DFT results

DFT-r2SCAN predicts that a Zn atom (with a share of the trapped electrons; neighbours O at 1.93 and 2.00 Å; nearest metal Zn at 2.55 Å; 1.6 Å from the defect) at an O vacancy holding one H (charge -1; as H on metal; the missing O was bonded to 4 Zn; nearest metals Zn at 1.6 Å, Zn at 1.6 Å, Zn at 1.8 Å, Zn at 2.1 Å and Zn at 3.3 Å) in amorphous In-Zn oxide (In:Zn = 1:2) (remark: a learned potential made the glass; it may ionize in a larger cell; metals trap two of the electrons, and in HSE06 such forms are almost never as stable as charge +1) has a sphere-projected s population difference for the same atom (defective minus defect-free) of 0.09.
DFT-r2SCAN predicts that a Ga atom (with a share of the trapped electrons; neighbours O at 1.85, 1.90, 1.98 and 2.34 Å; nearest metal Ga at 2.39 Å; 4.15 Å from the defect) at interstitial H (charge -1; as a hydroxyl; nearest metals Ga at 2.4 Å, Zn at 2.5 Å, Zn at 2.5 Å, Ga at 2.6 Å and Ga at 2.7 Å) in amorphous Ga-Zn-O with Ga:Zn = 5:1 (remark: a learned potential made the glass; metals trap two of the electrons; includes a lasting rearrangement of the glass) has a sphere-projected s population difference for the same atom (defective minus defect-free) of 0.07.
DFT-r2SCAN gives a Zn atom (with a share of the trapped electrons; neighbours O at 2.03, 2.06 and 2.44 Å; nearest metal Ga at 2.43 Å; 1.74 Å from the defect) at an O vacancy (charge 0; the missing O was bonded to 2 Ga and 1 Zn; nearest metals Ga at 1.7 Å, Zn at 1.7 Å, Ga at 2.4 Å, Ga at 3.2 Å and Ga at 3.5 Å) in amorphous Ga-Zn oxide (Ga:Zn = 2:1) (remark: a learned potential made the glass) a sphere-projected s population difference for the same atom (defective minus defect-free) of 0.10.
DFT-r2SCAN gives an In atom (with a share of the trapped electrons; neighbours O at 2.10, 2.42, 2.48, 2.49 and 2.56 Å; nearest metal Zn at 2.52 Å; 2.66 Å from the defect) at interstitial H (charge -1; as a hydroxyl; nearest metals Zn at 2.3 Å, Zn at 2.6 Å, In at 2.7 Å, In at 2.9 Å and In at 2.9 Å) in amorphous In-Ga-Zn oxide (In:Ga:Zn = 5:1:6) (remark: a learned potential made the glass; it may ionize in a larger cell; metals trap two of the electrons, and in HSE06 such forms are almost never as stable as charge +1; includes a lasting rearrangement of the glass) a sphere-projected s population difference for the same atom (defective minus defect-free) of 0.21.
DFT-r2SCAN predicts that a Ga atom (with a share of the trapped electrons; neighbours O at 1.97, 2.01 and 2.04 Å; nearest metal Zn at 2.90 Å; 1.65 Å from the defect) at an O vacancy with one H 3.1 Å away (charge -1; as H on metal; the missing O was bonded to 3 Ga; the metals nearest to the vacant site are Ga at 1.6 Å, Ga at 2.3 Å, Ga at 2.6 Å, Ga at 3.0 Å and Zn at 3.2 Å) in In-Ga-Zn oxide (amorphous, 1:4:1 metal atomic ratio) (remark: a learned potential made the glass; it may ionize in a larger cell; metals trap two of the electrons, and in HSE06 such forms are almost never as stable as charge +1; includes a lasting rearrangement of the glass) has a sphere-projected s population difference for the same atom (defective minus defect-free) of 0.27.
DFT-r2SCAN gives an In atom (with a share of the trapped electrons; neighbours O at 2.07, 2.22, 2.27 and 2.46 Å; nearest metal In at 2.87 Å; 2.97 Å from the defect) at interstitial H (charge -1; as a hydroxyl; nearest metals Zn at 2.5 Å, In at 2.8 Å, In at 3.0 Å, In at 3.1 Å and Zn at 3.2 Å) in In-Ga-Zn oxide (amorphous, 2:1:2 metal atomic ratio) (remark: a learned potential made the glass; metals trap two of the electrons, and in HSE06 such forms are almost never as stable as charge +1) a sphere-projected s population difference for the same atom (defective minus defect-free) of 0.12.